{"formula": "Zn2Ge3O8", "sg": "P4_332", "xc": "strained cells' levels (r2SCAN, without spin-orbit coupling)", "deformation potential constant E1 for electrons [eV]": 7.6}
{"formula": "SnGeO4", "sg": "Cmmm", "xc": "r2SCAN+rVV10", "DOS effective mass of electrons mde [m_0]": 0.23, "hole DOS mass [m_0]": 1.43, "smallest vertical gap to the next band up among states near the conduction band edge [eV]": 4.49, "effective electron mass mn* in the direction of lowest mass [m_0]": 0.20, "effective electron mass mn* in the direction of largest mass [m_0]": 0.27, "magnitude of the exchange splitting of the conduction band edge [eV]": 0.00}
{"formula": "La2N2S", "sg": "C2/c", "xc": "AMSET without the carriers' screening of phonons (r2SCAN's bands fitted to HSE06's, with spin-orbit coupling)", "AMSET-calculated hole mobility μh at 600 K [cm2/V·s]": 9, "AMSET power factor S²σ at optimal hole doping at 600 K [μW/(cm K²)]": 13.3, "S (AMSET, p = 10¹⁹ cm⁻³, T = 600 K) [μV K⁻¹]": 456, "maximum p-type thermoelectric figure of merit at 600 K (assumed κL)": 0.51, "μh (AMSET, 600 K, second-best axis) [cm2/V·s]": 4, "Fröhlich scattering rate for holes in the pristine material at 600 K [per ps]": 260.9}
{"formula": "ZrSiO4", "sg": "I4_1/amd", "observed": "thermal conductivity = 0.0401 W/(cm K), or 4.01 W/(m K) (zircon, single crystal, in the basal plane, 318.7 K, natural crystal with some impurity), thermal conductivity = 4.8 W/(m K) (zircon, along c, 298 K)", "xc": "r2SCAN", "BTE-calculated LTC along the a axis at 300 K using r2SCAN [W/mK]": 20.21, "phonon thermal conductivity along b at 300 K from r²SCAN Boltzmann transport calculations [W/mK]": 20.21, "lattice thermal conductivity κL in the c direction at 300 K from the phonon BTE with the r2SCAN functional [W/mK]": 24.15, "mean free path above which phonons carry half of the heat at 300 K (Boltzmann transport, r²SCAN) [nm]": 54.3, "average lattice thermal conductivity κL at 300 K without isotope scattering (Boltzmann transport equation, r2SCAN) [W/mK]": 21.94, "Γ_4ph/Γ_total of heat-carrying phonons at 300 K (r2SCAN, BTE) [%]": 3.6}
{"formula": "PuB2C", "sg": "R-3m", "xc": "r2SCAN", "remark": "the magnetic order is undecided", "largest site-resolved magnetic moment [μB]": 4.49, "saturation magnetic polarisation Js [T]": 0.44, "Fermi-level spin polarization magnitude [%]": 34, "E(lowest non-FM order) − E(FM) [meV per magnetic atom]": -42}
{"formula": "AlY4Se3", "sg": "Pm-3m", "xc": "isotropic Eliashberg theory in r2SCAN", "superconducting transition temperature from isotropic Eliashberg theory [K]": 0.0}
{"formula": "Nb2TiC3", "sg": "C2/m", "case": "gap: HSE06, wavelength: 365, period: 100, width: 30, height: 75", "xc": "r2SCAN, with independent particles", "real part of the film's complex refractive index at 365 nm": 3.76, "optical constant k of the film at 365 nm": 2.52}
{"formula": "CoGe2 (210)", "sg": "Cmce", "case": "treated as non-magnetic", "xc": "PBEsol", "E_vac − EF [eV]": 4.73}
{"formula": "Cd2AgBS4", "sg": "Pmn2_1", "xc": "r2SCAN", "average volume per atom [A^3/atom]": 20.6}
{"formula": "TaAcO4", "sg": "Cmc2_1", "xc": "r2SCAN+rVV10", "rigidity modulus [GPa]": 74, "E-modulus [GPa]": 191}
{"formula": "WY3O7", "sg": "Cmcm", "xc": "r2SCAN+U, with HSE06's ε∞", "highest zone-centre vibrational frequency including the LO shift [cm^-1]": 836, "largest principal refractive index": 2.07}
{"formula": "PdAg2S", "sg": "Cmcm", "case": "(010) surface", "xc": "r2SCAN+rVV10", "surface energy γ [J m⁻²]": 0.99}